Calculations on alpha-NaFeO2-type KBiS2 with r²SCAN+rVV10 yield a nearest neighbours (Bi–S) of 2.85 Å and a nearest neighbours (K–S) of 3.16 Å. Calculations on Ba3GeO4 (space group Pmn21) with r2SCAN yield a nearest neighbours (Ge–O) of 1.80 Å and a nearest neighbours (Ba–O) of 2.57 Å. With r2SCAN, we obtain for Bi2MgS4 (space group C2/m) a nearest neighbours (Mg–S) of 2.53 Å and a nearest neighbours (Bi–S) of 2.60 Å. With r²SCAN+U, we obtain for NiCoMnF6 (space group P42nm) a nearest neighbours (Ni–F) of 2.00 Å, a nearest neighbours (Co–F) of 2.03 Å and a nearest neighbours (Mn–F) of 2.09 Å.